Simulation summary

We ran PBE+D3(BJ) on Ta2NbMoSe8 in Imm2 ((010) plane strained biaxially by +2.4%) and found that its total energy per atom referenced to zero strain is 13.85 meV atom⁻¹ and its mean in-plane stress (negative in compression) is 4.416 GPa.
We ran PET-MAD-S 1.6 (machine-learned potential) on Mo3Ag in P2/m ([100] axis strained uniaxially by -1.5%) and found that its total energy per atom referenced to zero strain is 1.999 meV atom⁻¹ and its uniaxial stress σ (positive in tension) is -2.696 GPa.
We ran PBE+D3 on NaMgF3 in Pnma (+3% uniaxial strain along [100]) and found that its total energy per atom referenced to zero strain is 3.607 meV atom⁻¹ and its uniaxial stress σ (positive in tension) is 3.276 GPa.
We ran MACE-MPA-0 (machine-learned potential) on Fe2GaAs in P2_1 ((001) plane strained biaxially by +1%) and found that its total energy per atom referenced to zero strain is 1.454 meV atom⁻¹ and its mean in-plane stress (negative in compression) is 1.799 GPa.
When La2MgIn9 in P-3m1 (+3% biaxial strain in the (0001) plane) is calculated with DFT-PBE (remark: doubtful), the total energy per atom referenced to zero strain is 14.19 meV atom⁻¹.
When Ga3AlP2As2 in Pmm2 ([001] axis strained uniaxially by +2%) is calculated with GFN1-xTB (tight binding), the total energy per atom referenced to zero strain is 1.725 meV atom⁻¹ and the uniaxial stress σ (positive in tension) is 1.264 GPa.
When a sheet of GaS (+3% biaxial strain in its plane) is calculated with PET-MAD-S 1.6 (machine-learned potential), the total energy per atom referenced to zero strain is 17.25 meV atom⁻¹ and the mean normal membrane stress (tension positive) is 3.031 N/m.
When YSc2InN4 in P2/m ([001] axis strained uniaxially by -1%) is calculated with PET-MAD-S 1.6 (machine-learned potential), the total energy per atom referenced to zero strain is 1.155 meV atom⁻¹ and the uniaxial stress σ (positive in tension) is -3.052 GPa.
We ran PET-OMat-S (machine-learned potential) on In2Si2O7 in C2/m ([100] axis strained uniaxially by +2.4%) and found that its total energy per atom referenced to zero strain is 3.913 meV atom⁻¹ and its uniaxial stress σ (positive in tension) is 4.169 GPa.
When BaCa2PbO in P4/mmm ((100) plane strained biaxially by +0.5%) is calculated with SevenNet-0 (machine-learned potential), the total energy per atom referenced to zero strain is 0.246 meV atom⁻¹ and the mean in-plane stress (negative in compression) is 0.282 GPa.
When HfZr3Nb2N6 in P3m1 ((0001) plane strained biaxially by -1%) is calculated with DFT-PBEsol (remark: doubtful), the total energy per atom referenced to zero strain is 3.571 meV atom⁻¹.
We ran PBEsol+U on Zn2SeTe in P3m1 ((11-20) plane strained biaxially by -1.5%, remaining dimensions unchanged) and found that its total energy per atom referenced to zero strain is 5.202 meV atom⁻¹ and its mean in-plane stress (negative in compression) is -2.135 GPa.